Simulation summary

* SiH2 adsorbed on bare Ru(0001), coverage 0.99 per nm², intact: rev-vdW-DF2 (remark: partly dissociated, with a bond stretched by over 18%; at best metastable, as a reacted form is lower in r2SCAN+rVV10) shortest bond from adsorbate Si to surface Ru 2.38 Å
* aqueous equilibrium [SiO2F2]²⁻ + HF + H2O ⇌ [SiF3(OH)3]²⁻: ωB97M-V/SMD//B3LYP-D4 with no outer waters (remark: not checked against measurements, and ωB97M-V/SMD's mean absolute error on binding constants is 8.1 log units) log10 of the equilibrium constant at 25 °C 11.5, standard Gibbs energy of reaction at 25 °C -65.5 kJ/mol